Simulation summary

monoclinic ordered Al0.25In0.25Ga0.5Sb0.75As0.25 in #8 | PBEsol | B_0: 53 GPa
rhombohedral CuSiAsSe in #160 | PBEsol | B_0: 79 GPa
orthorhombic ordered Cd0.25Zn0.75O in #38 | SevenNet-0 (machine-learned potential) | B_0: 112 GPa
MgTiIrAl in F-43m | PBEsol | B_0: 159 GPa
rhombohedral Ba2PtSe in #166 | PBEsol | B_0: 42 GPa
orthorhombic ordered ZnSe0.6Te0.4 in #44 | Stillinger-Weber (force field) | B_0: 74 GPa
orthorhombic ordered Zn0.25Hg0.75S0.25Se0.5Te0.25 in #25 | PBEsol | B_0: 52 GPa
NiZnGa in Pmmm | PBEsol | B_0: 119 GPa
cubic MgZrIrNi in #216 | PBEsol | B_0: 161 GPa
monoclinic ordered In0.5Al0.5S in #5 | PBEsol | B_0: 9 GPa
CaCu3 in R-3m | PBEsol | B_0: 65 GPa
orthorhombic SrSnSSe in #25 | PBEsol | B_0: 44 GPa